Computed values

Calculations on an N atom (in C10H31N5Ta; bonded to H, 2 C and Ta; donating an H bond to O) of reacted Ta(NMe2)5 (turned into C10H31N5Ta (with H from the slab, on O)) on am-Al<sub>2</sub>O<sub>3</sub> with a surface OH concentration of 7.2 per nm² (coverage 0.45 per nm²) with HSE06 ΔSCF on r²SCAN+rVV10 geometries (remark: not checked against measurements; one small patch, and a learned potential made the glass; the surface is metastable, as it has a lower form; other products may be lower) yield a core-level N 1s binding-energy shift (relative to N bonded to 2 C and Ta in gaseous Ta(NMe2)5, a mean over 5 such atoms) of 1.67 eV.

Calculations on an N atom (in C6H16NSi; bonded to 2 C and Si, and to Al of the surface) of reacted SiH3(NiPr2) (split into C6H16NSi (on Al and N) and H (on Al)) on bare AlN(10-10) (coverage 1.08 per nm²) with PBEsol ΔSCF on r²SCAN+rVV10 geometries (remark: not checked against measurements; other products may be lower) yield a core-level N 1s binding-energy shift (relative to N bonded to 2 C and Si in gaseous SiH3(NiPr2)) of 0.90 eV.

With PBEsol ΔSCF on r²SCAN+rVV10 geometries, we obtain for an N atom (in C6H18N3O3Zr; bonded to 2 C and Zr; one of 3 alike) of the adsorbed product of the step O-Zr(NMe2)3* + O3 → O-Zr(NMe2)2(NMeCH2-OOOH)* (earlier: Zr(NMe2)4 binds at O-H and loses NMe2 as HNMe2) on α-cristobalite SiO<sub>2</sub>(101) surface with 4.9 single silanol groups per nm² (coverage 0.61 per nm²) (remark: not checked against measurements; the product may have lower forms) a core-level N 1s binding-energy shift (relative to N bonded to 2 C and Zr in gaseous Zr(NMe2)4) of 0.47 eV.

Calculations on an N atom (bonded to 2 C and Si, and to Hf of the surface; one of 2 alike) of intact adsorbed SiMe2(NMe2)2 on amorphous HfO2 with 6.7 F per nm² (coverage 0.84 per nm²) with HSE06 ΔSCF on r²SCAN+rVV10 geometries (remark: not checked against measurements; one small patch, and a learned potential made the glass; the surface is metastable, as it has a lower form) yield a core-level N 1s binding-energy shift (relative to N bonded to 2 C and Si in gaseous SiMe2(NMe2)2) of 1.65 eV.

With PBEsol ΔSCF on r²SCAN+rVV10 geometries, we obtain for an N atom (bonded to 3 F, and to Ti of the surface) of intact adsorbed NF3 on bare anatase-phase TiO<sub>2</sub> (101) substrate (coverage 0.86 per nm²) (remark: not checked against measurements; at best metastable, as a reacted form is lower; less sure, as electrons probably drifted into a level that the hole pulls down) a core-level N 1s binding-energy shift (relative to N bonded to 3 F in gaseous NF3) of -1.10 eV.

With r²SCAN ΔSCF on r²SCAN+rVV10 geometries, we obtain for an N atom (in C8H25N4Zr; bonded to H, 2 C and Zr) of reacted Zr(NMe2)4 (turned into C8H25N4Zr (with H from the slab, on O)) on Si<sub>0.5</sub>Ge<sub>0.5</sub>(100) with OH and H coadsorbed at the Si and Ge sites, respectively, of every dimer, on alternate sides of the row (coverage 0.82 per nm²) (remark: not checked against measurements; one random arrangement of the alloy; other products may be lower) a core-level N 1s binding-energy shift (relative to N bonded to 2 C and Zr in gaseous Zr(NMe2)4) of 1.47 eV, an initial-state part of the N 1s shift (relative to N bonded to 2 C and Zr in gaseous Zr(NMe2)4) of 1.88 eV and a final-state (screening) part of the N 1s shift (relative to N bonded to 2 C and Zr in gaseous Zr(NMe2)4) of -0.41 eV.

Calculations on an indium-on-gallium substitution adjacent to a silicon-on-gallium substitution (In<sub>Ga</sub>–Si<sub>Ga</sub>) in hexagonal GaN (charge +1, atom: N with 1 Si at 1.76 Å, 2 Ga at 1.99 to 2.00 Å and 1 In at 2.15 Å, 1.8 Å from the defect) with PBEsol ΔSCF on r²SCAN geometries (remark: such values missed their lab check) yield a core-level N 1s binding-energy shift (relative to the perfect crystal) of 0.68 eV.

With RPBE ΔSCF on r²SCAN+rVV10 geometries, we obtain for an N atom (in C8H21N2Si; bonded to H, C and Si, and to Mo of the surface; one of 2 alike) of reacted SiH2(NHtBu)2 (split into C8H21N2Si (on Mo) and H (on Mo)) on pristine Mo(110) (coverage 0.65 per nm²) (remark: not checked against measurements; other products may be lower) a core-level N 1s binding-energy shift (relative to N bonded to H, C and Si in gaseous SiH2(NHtBu)2, after adding the adsorbate-free surface's work function) of -0.43 eV.